Computed values

We ran r²SCAN+D4 on the (0001) surface of Zr2PTe2 in R-3m and found that its γ_surf is 0.14 J/m².
When a (20-21)-oriented hexagonal TmCo6Si4 surface in P-6m2 is calculated with r2SCAN meta-GGA, the γ_surf is 2.17 J/m².
When the (10-11) surface of Pd2BiSb in P-6m2 is calculated with r²SCAN+rVV10, the γ_surf is 0.99 J/m².
We ran r2SCAN meta-GGA on a (01-13)-oriented trigonal Sc3ZnGa2 surface in P-3m1 and found that its γ_surf is 1.41 J/m².
When the (110) surface of Hg3ZnTe4 in I-42m is calculated with r²SCAN+rVV10, the γ_surf is 0.30 J/m².
We ran r2SCAN meta-GGA on a (110)-oriented monoclinic Ba2Ti6O13 surface in C2/m and found that its γ_surf is 0.99 J/m².
When a (001)-oriented tetragonal In2GeTe surface in I-42d is calculated with r²SCAN+rVV10, the γ_surf is 0.70 J/m².
We ran r²SCAN+rVV10 on a (-111)-oriented triclinic Ga2SeS5 surface in P1 and found that its γ_surf is 0.23 J/m².
We ran r2SCAN meta-GGA on the (140) surface of Mn3Co2RhAs3 in Amm2 and found that its γ_surf is 1.19 J/m².
We ran r2SCAN meta-GGA on a (10-11)-oriented hexagonal SrRh6As4 surface in P-6m2 and found that its γ_surf is 1.24 J/m².
When a (111)-oriented cubic InNbO3 surface in Fd-3m is calculated with r2SCAN meta-GGA, the γ_surf is 0.78 J/m².
We ran r2SCAN meta-GGA on a (10-11)-oriented rhombohedral Y2Co3Si surface in R-3m and found that its γ_surf is 1.47 J/m².
We ran r2SCAN meta-GGA on the (001) surface of Ba4MgAg3 in Pmm2 and found that its γ_surf is 0.30 J/m².
When a (112)-oriented tetragonal Be8Cd7PbSn16P32 surface in P-4 is calculated with r2SCAN meta-GGA, the γ_surf is 0.73 J/m².
When a (101)-oriented monoclinic Cd2Si2As3P surface in C2 is calculated with r²SCAN+rVV10, the γ_surf is 0.82 J/m².
When a (20-21)-oriented MAX-phase V2GaC surface is calculated with r2SCAN meta-GGA, the γ_surf is 2.24 J/m².
When a (100)-oriented chalcopyrite CdGeAs2 surface is calculated with r²SCAN+rVV10, the γ_surf is 0.80 J/m².
When a (100)-oriented half-Heusler MgAuSn surface in F-43m is calculated with r²SCAN+rVV10, the γ_surf is 1.17 J/m².
When a (100)-oriented β-K2SO4-type Tl2SeO4 surface is calculated with r²SCAN+rVV10 (remark: perhaps lowered by a distortion), the γ_surf is 0.28 J/m².
We ran r²SCAN+rVV10 on a (010)-oriented monoclinic Au2SnSe3 surface in Cc (remark: perhaps lowered by a distortion) and found that its γ_surf is 0.38 J/m².
We ran r²SCAN+rVV10 on the (10-12) surface of Bi3OTe3 in P63/m and found that its γ_surf is 0.36 J/m².
When a (0001)-oriented rhombohedral Gd(SH)S surface in R-3m is calculated with r²SCAN+rVV10, the γ_surf is 0.16 J/m².
We ran r²SCAN+rVV10 on a (210)-oriented cubic Sc6Ru7Al16 surface in Fm-3m and found that its γ_surf is 2.11 J/m².
We ran r²SCAN+rVV10 on the (201) surface of NbIrTe4 in P2/m (remark: perhaps lowered by a distortion) and found that its γ_surf is 0.15 J/m².
We ran r2SCAN meta-GGA on the (311) surface of Y15MoAu16 in Fm-3m and found that its γ_surf is 1.20 J/m².
We ran r2SCAN meta-GGA on the (101) surface of HfIrGe in Pnma and found that its γ_surf is 1.92 J/m².
We ran r²SCAN+rVV10 on a (201)-oriented monoclinic Bi4TeS5 surface in C2/m and found that its γ_surf is 0.27 J/m².
We ran r2SCAN meta-GGA on a (001)-oriented triclinic Na7Sr8Mn8PdH48 surface in P1 (remark: may be polar) and found that its γ_surf is 0.38 J/m².
We ran r2SCAN meta-GGA on a (010)-oriented orthorhombic SbO2 surface in Pnna and found that its γ_surf is 0.49 J/m².
When a (101)-oriented tetragonal Li2BaSiS4 surface in I-42m is calculated with r2SCAN meta-GGA, the γ_surf is 0.59 J/m².
We ran r²SCAN+U+rVV10 on a (210)-oriented orthorhombic Ti2VO4 surface in Fdd2 and found that its γ_surf is 1.73 J/m².
When a (321)-oriented cubic La4Ir6O19 surface in I23 is calculated with r2SCAN meta-GGA, the γ_surf is 1.42 J/m².